Calculated properties

a collision-limit estimate on r2SCAN-D4//PBE0-D3(BJ) run on gas-phase reaction MoCl5(NH3) → MoCl5 + NH3 (remark: not checked against measurements) finished: log10 of an upper bound on the high-pressure rate constant in s⁻¹ (200 °C) = 6.4, log10 of an upper bound on the high-pressure rate constant in s⁻¹ (300 °C) = 8.3, log10 of an upper bound on the high-pressure rate constant in s⁻¹ (400 °C) = 9.6
HSE06 run on O-vacancy defect close to the Al₂O₃-on-InAs(001) interface (InAs termination: In), 0.4 Å into the amorphous Al2O3 from interface 1, the upper cation-terminated (001) face of InAs against Al2O3 (remark: one site in one model; one charge is only metastable; this method missed its lab check) finished: transition level above valence band of InAs (+1/0) = 0.60 eV
HSE06 run on wurtzite GaN (P63mc), Fe on Ga's site next to O on N's site, charge +1, spin 5/2, about Cs symmetry finished: net spin on all the Fe atoms = 4.15 electrons, net spin on all the Ga atoms = 0.10 electrons, net spin on all the N atoms = 0.65 electrons, net spin on all the O atoms = 0.10 electrons
a mean-field microkinetic model on optB88-vdW//rev-vdW-DF2 (worse than guessing on published processes) run on thermal ALD of CoSi₂ from sequential [Co(Me-amd)2], SiHCl₃ and H₂ pulses, in that order, on mixed Co/Si-terminated CoSi₂(110), doses: 10 Pa for 2 s then 100 Pa for 10 s then 100 Pa for 10 s, with 5 s purges, Me-amd: N,N'-dimethylacetamidinate (remark: this model missed its lab check; the model has no sink for the precursor's carbon, so any that stays limits growth; self-limited growth, off the film's composition) finished: net Co growth per cycle (300 °C) = 2.7 atoms/nm², net Si growth per cycle (300 °C) = 0.022 atoms/nm², net Co growth per cycle (400 °C) = 4.1 atoms/nm², net Si growth per cycle (400 °C) = 0.0084 atoms/nm²
r2SCAN+rVV10 run on pristine W(110), Si atom (bonded to H, and to 3 W of the surface) of intact adsorbed SiH4, coverage 0.88 per nm² (remark: partly dissociated, with a bond stretched by over 18%; at best metastable, as a reacted form is lower) finished: bond length Si-H = 1.48 Å, shortest bond length Si-W (to the surface) = 2.51 Å, longest bond length Si-W (to the surface) = 2.59 Å, height above the adsorbate-free surface's top heavy atom = 1.9 Å
r2SCAN run on amorphous InGaO_x (In/Ga = 1/5), O atom (neighbours Ga at 1.89 Å (which has 4 O), Ga at 1.90 Å (4 O), Ga at 2.02 Å (4 O); 1.98 Å from the defect) at an O vacancy (charge 0; the missing O was bonded to 3 Ga; nearest metals Ga at 1.5 Å, Ga at 1.7 Å, Ga at 1.9 Å, Ga at 3.6 Å and Ga at 3.6 Å) (remark: not checked against measurements; a learned potential made the glass; with the core hole its sign may differ) finished: initial-state O 1s binding-energy shift (relative to its element's mean in the defect-free film) = 0.12 eV, initial-state O 1s binding-energy shift (relative to the same atom without the defect) = 0.78 eV
TASK on r2SCAN+rVV10 geometries run on 2H-phase WSe₂ (P63/mmc) with 2.08% Sb-for-Se substitution (dopant concentration 6.7×10²⁰ cm⁻³), bulk layered crystal, periodic array of neutral dopants, at the undoped r2SCAN+rVV10 lattice, no spin-orbit coupling (remark: not checked against measurements) finished: energy of the conduction valley at 0.25 of the way from K to H relative to the band edge (undoped host) = 0.096 eV, change on doping in the energy of the conduction valley at 0.25 of the way from K to H relative to the band edge = 0.026 eV, depth of the valence valley at K below the valence band edge (undoped host) = 0.222 eV, change on doping in the depth of the valence valley at K below the valence band edge = -0.097 eV
binary-encounter-Bethe (BEB) theory on Hartree-Fock orbitals with an ωB97M-V threshold run on gaseous SrCp, name: (cyclopentadienyl)strontium (remark: this method missed its lab check) finished: peak total electron-impact ionization cross section = 16.4 Å²
r2SCAN molecular dynamics run on hydroxylated α-Al2O3(0001), with 5.1 terminal OH and 5.1 bridging OH per nm², recoil ejection of Al(OH) from the surface, kick along the outward normal to the group Al(OH) as a whole, which has 3 Al-O bonds to the surface and whose Al lies 2.31 Å below the highest atom, 1.37 nm² cell at 0 K (remark: not checked against measurements; the threshold for a recoil of one of its atoms alone could be quite different) finished: threshold recoil energy = 14.6 eV, ratio of the threshold recoil energy to the frozen-atom removal energy = 1.32
r2SCAN+rVV10 on rescaled rev-vdW-DF2 geometries run on atomic H on the Si-terminated C49-TiSi2(021) surface, axes a < c < b, 1.2 H atoms/nm², most stable site (remark: the same calculation in rev-vdW-DF2 missed its lab check on pure metals; the real surface would probably be partly covered by its own adatoms) finished: adsorption energy (H taken from gaseous ½ H2, negative if exothermic) = -0.44 eV
HSE06 run on magnesium monoxide, scandium–sodium complex (Sc_Mg–Na_Mg), in its lowest form at each charge (remark: not checked against measurements) finished: change in formation energy at a hydrostatic volume change of -1.5% (charge 0) = 133 meV, change in formation energy at a hydrostatic volume change of +1.5% (charge 0) = -129 meV, change in formation energy at -2% biaxial strain in the (001) plane in the most favourable orientation (charge 0) = 247 meV, change in formation energy at +2% biaxial strain in the (001) plane in the most favourable orientation (charge 0) = -222 meV, change in formation energy at -1% strain under uniaxial stress along [110] in the most favourable orientation (charge 0) = 54 meV, change in formation energy at +1% strain under uniaxial stress along [110] in the most favourable orientation (charge 0) = -57 meV
HSE06 run on germanium, vanadium in an interstitial position, at the measured lattice, charge +2, spin 3/2, about Td symmetry, nucleus: Ge with 4 Ge at 2.44 to 2.52 Å and 1 V at 2.58 Å, 2.58 Å from the atom with the most spin, mean of 4 alike (remark: the isotropic part lacks core polarization) finished: principal ⁷³Ge hyperfine value (smallest in size) = 4.63 MHz, principal ⁷³Ge hyperfine value (middle in size) = 4.63 MHz, principal ⁷³Ge hyperfine value (largest in size) = 5.39 MHz
RPBE//rev-vdW-DF2 run on NH₃* dissociation to NH₂* + H* on the Ru/Si termination of CsCl-type RuSi(110), Si-precovered at 10.3 nm⁻², 0.97 nm² cell (remark: not checked against measurements) finished: reaction energy (each species adsorbed separately) = -0.43 eV
HSE06 run on aluminium nitride, chromium-for-aluminum substitution (Cr_Al), charge +2, spin 1/2, about Cs symmetry, nucleus: Al with 4 N at 1.87 to 1.97 Å, 3.12 Å from the atom with the most spin, mean of 2 alike (remark: the isotropic part lacks core polarization) finished: isotropic ²⁷Al hyperfine coupling a = 10.3 MHz, axial ²⁷Al hyperfine coupling b (A∥ = a + 2b) = 1.44 MHz
PBE0-D3(BJ) on r2SCAN+rVV10 geometries run on borophosphosilicate glass with three B and two P to 14 Si (modelled as Si28B6P4O75), reaction P=O + HCl → P(Cl)-OH of one molecule with one P=O bond, at one 1.45 Å bond picked as typical, with the attacked P bonded to O at 1.45, O at 1.56, O at 1.56 and O at 1.58 Å, and the double bond's O to 1 P (remark: barely checked against measurements; the glass is a bond-switching model; probably about 0.2 eV too low, to judge by coupled cluster on molecules) finished: activation barrier (from the molecule's lowest state beside the bond) = 1.21 eV
HSE06 on r2SCAN geometries run on a-In–Ga–Zn–O with cation ratio In:Ga:Zn = 1:1:4, O atom (bonded to 2 Ga and 1 Zn; 2.78 Å from the defect) at interstitial H (charge -1; as a hydroxyl; nearest metals Zn at 2.3 Å, Zn at 2.5 Å, Zn at 2.5 Å, Zn at 2.6 Å and Ga at 2.9 Å) (remark: such values missed their lab check; a learned potential made the glass; it may ionize in a larger cell; metals trap two of the electrons, and in HSE06 such forms are almost never as stable as charge +1; includes a lasting rearrangement of the glass) finished: quadrupole coupling C_Q of ¹⁷O = 5.49 MHz
r2SCAN ΔSCF on r2SCAN+rVV10 geometries run on clean β-Si₃N₄(101̄0) surface, Cl atom (bonded to Si of the surface) of reacted SiH2Cl2 (split into ClH2Si (on N) and Cl (on Si)), coverage 0.76 per nm² (remark: its lab check passed, but had no case like this; other products may be lower) finished: core-level Cl 2p3/2 binding energy (from the vacuum level of the adsorbate-free surface, calibrated to one measured line) = 205.38 eV
r2SCAN run on Ir (Fm-3m), cleavage through a sheet of W on Ir sites in the (111) plane, 3.91 W per nm² or 1 per 4 primitive cells of the plane, neutral cell, cut between atomic planes 2.22 Å apart (remark: this method missed its lab check) finished: change in the relaxed work of separation per W atom (its segregation energy from the crystal to the new surface, negative if it embrittles) = 0.45 eV, relative change in the relaxed work of separation (from the pure crystal's) = 5.6 %
BEEF-vdW on rev-vdW-DF2 geometries run on bare rutile TiO2(110), ordered monolayer of the carboxylic acid C9H18O2 (R-COOH → RCOO* + H*, R = octyl, H* on a surface anion), 2.61 molecules per nm², 1 per cell (remark: not checked against measurements; sensitive to the slab's thickness) finished: reaction energy per molecule (from the uncoated surface and the gas, negative if favourable) = -1.74 eV
rev-vdW-DF2//r2SCAN+rVV10 run on (111)-oriented β-PbF₂ surface, reaction Pb* + TMEDA(g) → Pb(TMEDA)* (TMEDA = tetramethylethylenediamine) at a top Pb atom (originally bonded to 7 F), 1.35 nm² cell (remark: not checked against measurements) finished: reaction energy of the ligand's uptake = -0.97 eV
DD-r2SCAN run on α-quartz GeO2 (P3121), interstitial H, net spin 1 μB at charge 0 and 0 μB at charge -1 (remark: one charge is never the lowest (negative U)) finished: transition level above valence band (0/-1) = 5.81 eV, transition level below conduction band (0/-1) = 2.02 eV
G0W0@ωB97X-D3(BJ)//ωB97X-D3(BJ) run on gaseous Ir(OAc)3, name: tris(acetato)iridium (remark: not checked against measurements) finished: binding energy of occupied level 13 (counted from the highest, with levels of like energy grouped) = 16.2 eV, binding energy of occupied level 14 (counted from the highest, with levels of like energy grouped) = 16.5 eV, binding energy of occupied level 15 (counted from the highest, with levels of like energy grouped) = 17.0 eV, binding energy of occupied level 16 (counted from the highest, with levels of like energy grouped) = 18.6 eV, binding energy of occupied level 17 (counted from the highest, with levels of like energy grouped) = 24.4 eV, binding energy of occupied level 18 (counted from the highest, with levels of like energy grouped) = 30.4 eV
CCSD(T)//ωB97X-D3(BJ) run on gas-phase reaction Ga(C₂H₅)(NH₂)₂ + NH₃ → Ga(NH₂)₃ + C₂H₆ (remark: the same calculation in ωB97M-V missed its lab check on activation energies; its basis overbinds saddles with such heavy atoms, so the barrier is probably too low) finished: activation enthalpy at 298 K (from separated reactants, singlet path) = 107.7 kJ/mol
r2SCAN-D4//ωB97X-D3(BJ) run on reactant complex of the gas-phase protolysis Ti(N(CH3)2)3Cp + CH3OH → Ti(N(CH3)2)2(CH3O)Cp + HN(CH3)2, singlet (remark: not checked against measurements) finished: enthalpy at 298 K relative to the separated reactants = -29.4 kJ/mol
harmonic transition-state theory on rev-vdW-DF2 run on the reaction AlCpI2* → AlI2* + (Cp)* on Al-terminated NiAl(100) (remark: this method missed its lab check on barriers; an adsorbate has partly split) finished: log10 of the backward rate constant in s⁻¹ (300 °C, per site at unit coverages) = 6.1
harmonic transition-state theory on r2SCAN+rVV10//rev-vdW-DF2 run on bond-breaking step CH₃OH* → CH₃O* + hydrogen adatom on molybdenum (110) with a preadsorbed CO density of 7.1 nm⁻², 1.12 nm² cell (remark: the same calculation in rev-vdW-DF2 missed its lab check on clean surfaces' barriers; the barrier may be too high, as the path starts above the reactants' lowest state) finished: log10 of the forward rate constant in s⁻¹ (200 °C) = 9.1, log10 of the forward rate constant in s⁻¹ (300 °C) = 9.8, log10 of the forward rate constant in s⁻¹ (400 °C) = 10.4, log10 of the backward rate constant in s⁻¹ (300 °C, per site at unit coverages) = -1.2
HSE06 ΔSCF on r2SCAN+rVV10 geometries run on fluorinated (1̄11) surface of monoclinic HfO₂ with 18.3 F atoms per nm², surface Hf atom (bonded to 3 O, 4 F and H; 2.2 Å below the adsorbate-free surface's top heavy atom) beside intact adsorbed Si2H6, coverage 0.76 per nm² (remark: its lab check passed, but had no case like this; the surface is metastable, as it has a lower form; less sure, as electrons probably drifted into a level that the hole pulls down; less sure for a transition metal in a compound) finished: core-level Hf 4f7/2 binding-energy shift (relative to the substrate's own line) = 0.97 eV
PBEsol run on substitutional Mn on a Si site at the C54 TiSi₂(001)/Ti-terminated TiN(111) coincidence interface, one solute atom per 1.38 nm², matched at 7:19 surface cells, rotated by 4.2°, TiN strained by -3.1% and -3.6%, with a the shortest axis and c the longest (remark: not checked against measurements; an idealized interface, with no sites tried inside the TiN; may depend strongly on the coverage; the host has moments that may be an artifact; the interface was relaxed in a higher electronic state; the solute relaxes over 1 Å off that site) finished: segregation energy from a substitutional site in bulk TiSi2 (negative if bound) (most stable site) = -1.74 eV
r2SCAN+rVV10 run on (NH₂ + H)/Si(100)-(2×1) with one pair on every dimer and all pairs oriented alike along the row, band of the Mo-Cl stretch of Cl bonded to Mo (mixed with the wag of NH2 bonded to Si; motion of the slab's own bonds; 2 modes per cell) at the reacting site after the step N-H* + MoO2Cl2 → N-MoO2Cl* + HCl, 1.2 nm² cell (remark: not checked against measurements; the product may have lower forms) finished: infrared intensity (per cell, field normal to the surface) = 26 km/mol
TASK run on Ga interstitial near the amorphous Al₂O₃/amorphous InGaZn₄O₇ interface, 0.2 Å into the amorphous Al2O3 from interface 1, bonded to 4 O at charge +3, bonded to 3 O + 2 Zn at charge +1 (remark: one site in one model; includes a wider rearrangement of the stack; the defect moves or rebonds away from this site; not converged with the cell's size; its depth differs with its charge; the same calculation in HSE06 missed its lab check) finished: effective correlation energy U (charge +2) = -1.38 eV
r2SCAN run on zirconium(IV) oxide (P2₁/c), baddeleyite structure, axes a < b < c, β = 99°, in tension along [100], other stresses relaxed finished: transverse strain (perpendicular to the load and to [010], at 11.2% tensile strain) = -2.6 %, transverse strain (perpendicular to the load and to [010], at 11.9% tensile strain) = -2.8 %, transverse strain (perpendicular to the load and to [010], at 12.2% tensile strain) = -2.8 %
HSE06 run on Si vacancy with added 2 H near the interface of nitrided SiO2 on 4H-SiC(11-20), 2.2 Å into the 4H-SiC from interface 1 (remark: one site in one model) finished: net spin moment (charge state -2) = 0.00 μB